Calculated properties

We ran r²SCAN+rVV10 on SrTa3Se6 (No. 193) and found that its resistivity × MFP, worst axis is 93.0 ×10⁻¹⁶ Ω m². When Sc2NiGe2 (P4/mbm) is calculated with r2SCAN, the interband contribution to ε_2 at 3 eV is 13 and the interband contribution to ε_2 at 5 eV is 9.2. When Mg2TiSiN4 (Pmn21) is calculated with r2SCAN, the m_e* along a is 1.1 m_e, the electron mass parallel to the c-axis is 1.5 m_e and the b-axis electron effective mass is 2.3 m_e. We ran r2SCAN on V11Rh (Immm) and found that its interband contribution to ε_2 at 0.5 eV is 78, its interband contribution to ε_2 at 0.75 eV is 36, its interband contribution to ε_2 at 1 eV is 35, its interband contribution to ε_2 at 1.25 eV is 32, its interband contribution to ε_2 at 1.5 eV is 31 and its interband contribution to ε_2 at 2 eV is 25.